First-principles data

formula & system & functional & remark & log10(R_W(110)/R_Si$_{3}$N$_{4}$) for uptake at 150 °C \\
\hline
clean W(110) vs. a-Si$_{3}$N$_{4}$ bearing 4.3 NH$_{2}$/nm² and 4.3 NH/nm² & initial uptake of tetrakis(tert-butoxo)hafnium after the inhibitor trimethoxy(propyl)silane (100 Pa; a full layer wherever it stays), precursor at 10 Pa & transition-state theory on r2SCAN+rVV10 (no better than guessing on published processes) & this method missed its lab check on sticking probabilities; first steps on ideal surfaces, not a film's selectivity; one patch of a glass that a learned potential made; the slab has a lower form; this approach missed its lab check on selectivity & -20.6 \\